Simulation summary

Calculations on rhombohedral InZn₁₆Zr₂ [R3m, no. 160] with DFT (r2SCAN) yield a volume-normalised absorption cross-section of a small spherical particle in water over 400–700 nm of 7.7 μm²/μm³ and a volume-normalised absorption cross-section of a small spherical particle in water over 700–1350 nm of 4.0 μm²/μm³.
Calculations on rhombohedral Ag₇SbSe₆ [R3, no. 146] with DFT (r2SCAN) yield an average atomic basin volume of silver from Bader analysis of 19.2 Å³, an average atomic basin volume of antimony from Bader analysis of 19.1 Å³ and an average atomic basin volume of selenium from Bader analysis of 27.1 Å³.
Calculations on tetragonal SnRh₅Y₂B₂ [P4/mbm, no. 127] with DFT (r2SCAN) yield a plasma frequency ω_p of 3.29 eV, a Fermi-surface rms average of v_F of 5.73 ×10⁵ m/s, a figure of merit ρ_0λ of 26.8 ×10⁻¹⁶ Ω m², a lowest free-carrier plasma energy of 1.36 eV, a plasma frequency along the direction where it is highest of 5.37 eV and a ρλ product along the best axis of 10.3 ×10⁻¹⁶ Ω m².
With DFT (r2SCAN), we obtain for cubic AuTi₆Sb [Pm3̄, no. 200] a magnitude of e²qQ/h at the Sb site of 1.53 MHz and a highest-frequency Sb NQR line of 0.458 MHz.
Measurements on TlH2PO4 (P21/c) find a density of 4.726 g/cm³ (monoclinic). Calculations on monoclinic TlH₂PO₄ [P2₁/c, no. 14] with DFT (r2SCAN) yield a shear modulus G of 11.5 GPa, an elastic modulus (E) of 30.4 GPa, a Poisson's ratio (μ) of 0.32, a density ρ of 4.87 g cm⁻³, a B of 27.1 GPa and a universal elastic anisotropy (A_U) of 0.84.
With r²SCAN+rVV10, we obtain for the 119Sn Mössbauer effect in orthorhombic SnGe₃Te₄ [Pmn2₁, no. 31] an isomer shift at Sn nuclei (CaSnO₃ or SnO₂ standard) of 3.36 mm/s, a Sn quadrupole splitting of 0.22 mm/s, an electric field gradient (EFG) V_zz at tin nuclei of -2.36 ×10²¹ V/m² and an EFG asymmetry parameter η at the Sn site of 0.84.
Calculations on Cu2Al6O5(BO3)4 [Cm] with DFT (r2SCAN) yield a pressure derivative of the band gap of 8.3 meV/GPa, a theoretical slope of E_g versus the natural logarithm of volume of -1.10 eV, a theoretical a_V (lowest direct gap) of -1.18 eV, a fractional change in magnetic moment per fractional change in volume of 0.02 and a B of 134 GPa.
With DFT (r2SCAN), we obtain for the 193Ir Mössbauer effect in orthorhombic Au₂IrLa₅ [Pbam, no. 55] an Ir IS vs. Ir metal of 3.73 mm/s.
With DFT (r2SCAN), we obtain for MnRhPdPt [Pmmm] a Bader partial charge averaged over Mn sites of 1.02 e, a Bader partial charge averaged over Rh sites of -0.19 e, a Bader partial charge averaged over Pd sites of -0.21 e and a Bader partial charge averaged over Pt sites of -0.62 e.
Calculations on rhombohedral Al₃ZnSc₄ [R3̄m, no. 166] with DFT (r2SCAN) yield an electric field gradient (EFG) V_zz at zinc nuclei of 0.25 ×10²¹ V/m², an EFG asymmetry parameter η at the Zn site of 0.00, a magnitude of e²qQ/h at the Zn site of 0.746 MHz and a highest-frequency Zn NQR line of 0.224 MHz.
Calculations on rhombohedral Pu₃NaK₂O₁₂ [R3̄m, no. 166] with r²SCAN+U yield a n(O 2p) per atom summed over filled states of 4.4 and a normalized first moment of the occupied O 2p projected density of states about the VBM of -2.35 eV.
With r²SCAN+U, we obtain for monoclinic Cr₂InFeO₈ [C2/m, no. 12] a stiffness matrix element C44 of 49.5 GPa, a stiffness matrix element C55 of 52.0 GPa, a stiffness matrix element C66 of 37.6 GPa, a stiffness matrix element C15 of -4.4 GPa, a stiffness matrix element C25 of 3.6 GPa and a stiffness matrix element C35 of 5.2 GPa.
With DFT (r2SCAN), we obtain for monoclinic AcPr₂K₃O₆ [C2/m, no. 12] (remark: 4f levels left out) a theoretical electronic band gap of 4.01 eV.
Measurements on LaBO3 (high-temperature monoclinic, P21/m) find a density of 5.12 g/cm³ (X-ray density). Calculations on rhombohedral LaBO₃ [R3m, no. 160] with DFT (r2SCAN) yield a ΔE_hull of 81 meV/atom, a cohesive energy per atom of 6.99 eV per atom and a density ρ of 5.37 g cm⁻³.
Calculations on orthorhombic AlGaHf [Cmmm, no. 65] with DFT (r2SCAN) yield a n(Al 3p) per atom summed over filled states of 2.0 and an occupied Al 3p band center relative to the Fermi level of -3.92 eV.
With DFT (r2SCAN), we obtain for monoclinic Mg₃Sr₂Si₄ [C2/m, no. 12] a formation energy per atom of -0.39 eV per atom.